- InBi4K5Se2S8 [R-3m, rhombohedral]: G0W0 with spin-orbit coupling calculated energy gap 1.70 eV
- La2O6 [R-3c, rhombohedral]: r²SCAN cell volume per atom 13.9 Å³/atom
- Ti2BO (0001) [P-6m2, hexagonal]: r²SCAN surface energy σ 1.73 J m-2
- RbHf2Ti2N5 [R-3m]: r²SCAN ΔHf -1.64 eV per atom
- N2O7S3F6 (100) [P1, triclinic]: r2SCAN+rVV10 surface energy σ 0.10 J m-2
- palmierite-type Ba3Nb2O8 [R-3m], (10-11) surface: PBEsol ionisation energy 4.68 eV
- Ruddlesden–Popper Sr3Ti2O7 [I4/mmm]: r²SCAN ⟨γ⟩_Wulff 0.97 J m-2, fractional area of the dominant set of symmetry-equivalent faces on the Wulff polyhedron 40 %, flatness of the equilibrium crystal shape 1.33, elongation of the equilibrium crystal shape 1, Wadell sphericity of the Wulff polyhedron 0.88, formation energy E_f of 5 nm NPs -3.288 eV per atom
- lanthanum palladium silicide LaPd3Si [P4/nmm, tetragonal]: r²SCAN volumetric mass density 8.60 g/cm³, formation energy with respect to competing phases 18 meV atom⁻¹, cohesion energy 5.08 eV per atom, density of states at the Fermi energy 0.43 per eV per atom
- Al3KSi2F18 [P-3m1, trigonal]: r²SCAN cell volume per atom 15.6 Å³/atom
- NaPd5 [P6/mmm], (11-20) surface: r²SCAN surface energy σ 1.28 J m-2
- intermetallic Zr5AgIn2 (321) [I4/mcm, tetragonal]: r²SCAN work function 3.86 eV
- intermetallic Ti12Co14Al33 [R3m, rhombohedral]: r²SCAN calculated energy gap 0.00 eV
- silver chromium oxide AgCrO4 [Cmcm, orthorhombic]: r2SCAN+U ΔHf -1.14 eV per atom
- MnZn5In11AlSn6Sb24 [P1]: r2SCAN+rVV10 maximum on-site magnetic moment 4.25 Bohr magnetons
- ZnMg2BN3 [P6_3/mmc, hexagonal]: r²SCAN cell volume per atom 12.1 Å³/atom
- lithium strontium bismuth telluride LiSr4BiTe3 [Pbcm, orthorhombic]: HSE06 calculated minimum direct energy gap 1.81 eV, calculated Eg (with SOC) 1.38 eV
- barium ruthenium oxide Ba7Ru8O32 [P-4, tetragonal]: r²SCAN (remark: the magnetic order is undecided) maximum on-site magnetic moment 0.80 Bohr magnetons, saturation magnetic polarisation Js 0.03 T, absolute DOS spin polarization at EF 89 %, magnetic energy difference ΔE = E_other − EFM (lowest-energy other order) -3 meV per magnetic atom
- diyttrium dioxide sulfide [P6_3/mmc, hexagonal]: r²SCAN ΔHf -3.50 eV per atom
- palladium germanide Pd3Ge [Pnma, orthorhombic], (031) surface plane: r²SCAN work function 4.75 eV
- alpha-LiFeO2-type lithium indate: r2SCAN+rVV10 cell volume per atom 10.7 Å³/atom
- lithium vanadium selenide Li3VSe4 [P-43m, cubic]: r2SCAN+rVV10 calculated energy gap 1.69 eV
- C3S [P4/nmm, tetragonal]: r²SCAN net magnetic moment μ 0.00 μ_B/atom
- thorium rhenium carbide Th3ReC4 [Pmmm, orthorhombic]: r2SCAN+rVV10 net magnetic moment μ 0.00 μ_B/atom
- Li2SiN2 [I-42d, tetragonal]: r²SCAN net magnetic moment μ 0.00 μ_B/atom